Calculations on the Ni5Pd2Cu (001) surface in P4/mmm, no. 123 with PBEsol yield a surface energy of 1.9 J m⁻². Calculations on the SrMn3O4 (110) surface in P-43m, no. 215 with r2SCAN+U yield a surface energy of 0.7 J m⁻². With r2SCAN+rVV10, we obtain for the Hg2CdSeS2 (100) surface in Cmc2_1, no. 36 a surface energy of 0.3 J m⁻². With r²SCAN, we obtain for the (111) face of Sr2O(O3) in Cmcm, no. 63 a surface energy of 0.4 J m⁻². With r²SCAN, we obtain for the YCoSi2 (10-17) surface in R-3m, no. 166 (no spin) a surface energy of 1.6 J m⁻². Calculations on the KBa3La4V8O24 (001) surface in P4/mmm, no. 123 with r²SCAN yield a surface energy of 1.1 J m⁻². With r2SCAN+rVV10, we obtain for the Hg4Po3Te (11-20) surface in P3_121, no. 152 a surface energy of 0.3 J m⁻². With r²SCAN, we obtain for the Fe13Si2 (010) surface in P-1, no. 2 a surface energy of 2.2 J m⁻². With r²SCAN, we obtain for the BaPb2MgCd4O8 (111) surface in I4/mmm, no. 139 a surface energy of 0.3 J m⁻². With r²SCAN, we obtain for the modified spinel magnesium orthosilicate (120) surface a surface energy of 1.7 J m⁻². Calculations on the gallium selenide (010) surface in Pbca, no. 61 with r2SCAN+rVV10 yield a surface energy of 0.5 J m⁻². With r2SCAN+rVV10, we obtain for the BaMgP2 (100) surface in Pnma, no. 62 a surface energy of 0.8 J m⁻². With r2SCAN+rVV10, we obtain for the (10-17) surface of KYO2 in R-3m a surface energy of 0.9 J m⁻². Calculations on the Ti4ON4 (101) surface in Cm, no. 8 with r²SCAN yield a surface energy of 1.3 J m⁻². Calculations on the VBi3 (101) surface in Pnma, no. 62 with r2SCAN+rVV10 yield a surface energy of 0.4 J m⁻². With r2SCAN+rVV10, we obtain for the MgSb2S4 (102) surface in Pnma, no. 62 a surface energy of 0.4 J m⁻².